r²SCAN+rVV10 gives orthorhombic AgNbRb2Te4 (space group Fddd, #70) a mean Bader charge (Rb) of 0.81 e, a mean Bader charge (Ag) of 0.04 e, a mean Bader charge (Nb) of 1.31 e and a mean Bader charge (Te) of -0.74 e.
r²SCAN+rVV10 predicts that orthorhombic Ba3P4Sn (space group Pnma, #62) has an electron density of states mass of 1.5 m_e, an effective density of conduction states at 300 K of 4.8e+19 per cm³, a distance to the next conduction band of 0.00 eV, a hole mass of 0.52 m_e, a hole density of states mass of 1.1 m_e and an effective density of valence states at 300 K of 3e+19 per cm³.
r²SCAN+rVV10 gives Cs3OsN3 (space group P63/m) an electrons per atom (filled shells, Cs 5p) of 5.9, a band centre from the valence band top (filled shells, Cs 5p) of -8.11 eV, an electrons per atom (filled shells, Os 5d) of 5.4, a band centre from the valence band top (filled shells, Os 5d) of -3.16 eV, an electrons per atom (filled shells, N 2p) of 4.1 and a band centre from the valence band top (filled shells, N 2p) of -1.66 eV.
DFT (r2SCAN) gives rhombohedral Ba2O6PtSn (space group R-3m, #166) an energy above hull of 64 meV/atom, a cohesive energy of 5.04 eV/atom, a density of 7.79 g/cm³ and a formation energy with spin-orbit coupling of -2.046 eV/atom.